Calculations on H in an interstitial position in CoFeP<sub>2</sub> [P2<sub>1</sub>/m] with r²SCAN yield an interstitial hydrogen binding energy of -1.17 eV, a volume change on inserting one H atom of 2.6 Å^3 and a total magnetic moment of the cell with one extra H atom relative to the pristine cell of 0.11 μB.
With r²SCAN, we obtain for H in an interstitial position in Ir<sub>3</sub>Zr<sub>3</sub>SiP<sub>2</sub> [Pnma] an interstitial hydrogen binding energy of -0.13 eV, a volume change on inserting one H atom of 1.6 Å^3 and a total magnetic moment of the cell with one extra H atom relative to the pristine cell of 0.00 μB.
Calculations on H in an interstitial position in Pd<sub>10</sub>CoFe [P3m1] with r²SCAN yield an interstitial hydrogen binding energy of 0.13 eV, a volume change on inserting one H atom of 3.2 Å^3, a total magnetic moment of the cell with one extra H atom relative to the pristine cell of -0.72 μB and a net moment loss −ΔM on addition of one H atom of 0.72 μB.
With r²SCAN, we obtain for H in an interstitial position in GaBeSiN<sub>3</sub> [Cc] an interstitial hydrogen binding energy of -3.29 eV, a volume change on inserting one H atom of 2.5 Å^3 and a total magnetic moment of the cell with one extra H atom relative to the pristine cell of 1 μB.